Calculated properties

## previously adsorbate-free (110) face of rutile-structure SnO2 in which 2 fluorine atoms take the place of each of 0.8 oxygen atoms per nm², reaction O(surface) + 2 HF(g) → 2 F(surface) + H2O(g), in-plane supercell area: 1.29 nm2
rev-vdW-DF2//r²SCAN+rVV10 results
remark: not checked against measurements; sensitive to the slab's thickness
mean differential reaction energy over the range from zero to this coverage: -1.79 eV

## bare Ru(0001) surface, band of the C-H stretch of CH bonded to two C and Ru (the lower in wavenumber of 2 such; 4 modes per cell) at the reacting site after the step RuCp2 → Ru(C5H5)* + C5H5*, slab model with a cell area of 1.0 nm²
DFT-PBEsol results
remark: the product may have lower forms
d_avg of the bonds involved in the stretching mode: 1.095 Å

## LaF3(0001) slab, ligand transfer F* + SiHCl3 → Cl* + SiHFCl2, which hands Cl to a top La atom (originally bonded to 9 F), in-plane supercell area: 1.33 nm2
HSE06-D3(BJ)//r²SCAN+rVV10 results
remark: not checked against measurements
energy of the most strongly bound state found relative to the separated reactants: -1.46 eV

## formation of Ta(CH3)(NH)Cl2* and CH4* from Ta(CH3)2(NH)Cl2* and H* on the nitrogen-terminated (10-11) facet of ε-TaN
RPBE//rev-vdW-DF2 results
remark: a lower path, on which other bonds change too, may exist; the barrier may be far too high, as the path may not begin at the reactant's lowest pose
Ea relative to separately adsorbed reactants: 2.00 eV

## Al3InP4 [P-43m], substitutional H on the P site (H(P)), alloy with an ordered atomic arrangement
DFT-HSE06 results
minimum H–Al interatomic distance in charge state -2: 1.57 Å
distance of the H atom from the lattice site, charge -2: 1.11 Å

## O vacancy with added H near the amorphous La2O3/amorphous SiO2 interface, a-La2O3 side of interface 1, d = 1.8 Å
TASK results
remark: one site in one model; shallow levels aren't counted; the passivant doesn't stay bonded at the defect; includes a wider rearrangement of the stack
stable charge state q at EF = EV (amorphous La2O3): 3 e
thermodynamically stable charge state for EF at the a-La2O3 CBM: -1 e

## clean InP(110) slab, N atom (in C2H6N; bonded to 2 C, and to In of the surface) of the adsorbed product of the step Ti(NMe2)4 → Ti(NMe2)3* + NMe2*, surface concentration Γ = 0.68 nm⁻²
PBEsol ΔSCF on r²SCAN+rVV10 geometries results
remark: its lab check passed, but had no case like this; the product may have lower forms
N 1s binding energy (referenced to the vacuum level of the adsorbate-free surface, calibrated to one measured line): 402.03 eV

## 4H-CSi, defect pair of C on the Si site and substitutional Cl on the C site (C(Si)–Cl(C)), most stable configuration of each charge state
DFT-HSE06 results
remark: its two charges lie on unlike sites or axes; not checked against measurements
ε(+3/+2) − E_VBM at ΔV/V = -1.5% (hydrostatic): 0.900 eV
ε(+3/+2) − E_VBM at ΔV/V = +1.5% (hydrostatic): 0.891 eV
ε(+3/+2) − E_VBM at -2% biaxial (001) strain: 0.835 eV
ε(+3/+2) − E_VBM at +2% biaxial (001) strain: 0.783 eV
defect level E(+3/+2) − Ev in the most stable orientation, uniaxially stressed along [100] to -1% strain: 0.817 eV
defect level E(+3/+2) − Ev in the most stable orientation, uniaxially stressed along [100] to +1% strain: 0.848 eV

## V_O–S complex near the o-Hf0.5Zr0.5O2(100)/a-SiO2 interface, 0.7 Å beyond interface 1, inside orthorhombic Hf0.5Zr0.5O2
HISS results
remark: one site in one model; the defect moves or rebonds away from this site; includes a wider rearrangement of the stack; the same calculation in HSE06 missed its lab check
(+6/+2) charge transition level above the VBM of orthorhombic Hf0.5Zr0.5O2: 2.58 eV

## solid Fe(C19H33)(C5H5) (C19H33 has SMILES CCCCCCCCCCCCCCc1ccc[cH-]1), molecular crystal, SG C2/c, 4 f.u./primitive cell
r²SCAN+rVV10//rev-vdW-DF2 results
remark: the same calculation in rev-vdW-DF2 missed its lab check on differences between like compounds
sublimation energy at 0 K without ZPE: 191.6 kJ mol⁻¹
Δ_subH at 298 K (approximated by static Δ_subE − 2RT): 186.6 kJ mol⁻¹

## hydroxylated α-cristobalite SiO2(101) (single silanols, 4.9 OH/nm²), reaction O-SiCl3* + H2O2 → O-SiCl2(OOH)* + HCl (co-reactant's ligand exchange; following O-H* + SiCl4 → O-SiCl3* + HCl; the grafted Si is bonded to one O of the surface), computational cell spanning 1.63 nm^2
HSE06-D3(BJ)//r²SCAN+rVV10 results
remark: r2SCAN+rVV10 missed its lab check on barriers
ΔE‡ relative to the adsorbed reactants: 0.95 eV
E(TS) − E(separated reactants): 0.34 eV
reverse activation energy relative to the adsorbed products: 0.79 eV

## bixbyite In2O3 [Ia-3], Al on In's site next to Ga on In's site, charge +1, spin 1/2, on the In site with 6 O at a mean 2.18 Å and the In site with 6 O at a mean 2.19 Å, about C1 symmetry, nucleus: In with 6 O at 2.12 to 2.22 Å, 2.22 Å from the atom with the most spin
DD-PBE0 on HSE06 geometries results
e²Qq/h of ¹¹⁵In: -114 MHz
atomic spin population (Voronoi partitioning): -0.007 electrons

## diamond-cubic Ge [Fd-3m], defect pair of a substitutional S atom and O at an interstitial site (S(Ge)–O(i)), at the measured lattice, charge +1, spin 1/2, about C1 symmetry, nucleus: Ge with 4 Ge at 2.44 to 2.45 Å, 3.94 Å from the atom with the most spin
PBEsol on HSE06 geometries results
remark: the isotropic part lacks core polarization
isotropic hyperfine coupling A_iso of the ⁷³Ge nucleus: -19.1 MHz
⁷³Ge anisotropic hf coupling A_aniso (A∥ = A_iso + 2A_aniso): -0.95 MHz

## gaseous Mo(NtBu)Me2, name: (tert-butylimido)dimethylmolybdenum
binary-encounter-Bethe (BEB) theory on G0W0 levels//ωB97X-D3(BJ) results
remark: not checked against measurements
total electron ionization cross section at 8 eV: 0.0219 Å²
total electron ionization cross section at 10 eV: 0.639 Å²
total electron ionization cross section at 12 eV: 1.91 Å²
total electron ionization cross section at 15 eV: 4.98 Å²
total electron ionization cross section at 20 eV: 11.2 Å²
total electron ionization cross section at 30 eV: 19.6 Å²

## SiTi [Pnma], vacancy-mediated Be diffusion, substituting for Si, with an Si vacancy partner, cell setting b < c < a
DFT-r2SCAN results
Bader charge on Be at the saddle point: 0.28 e
magnetic moment of Be at the transition state: 0 μB
relaxation volume ΔV_rel at the transition state: 1.0 Å3
closest Be-Si contact in the saddle-point configuration: 2.20 Å
closest Be-Ti contact in the saddle-point configuration: 2.35 Å

## AlN (space group P63mc) doped with 1.3×10²¹ cm⁻³ In (2.78% of the Al sublattice), neutral dopants on a regular lattice, r2SCAN cell of the dopant-free crystal, SOC off
DFT-r2SCAN results
remark: not checked against measurements
no. of free carriers per dopant (host conduction or valence band): 0.00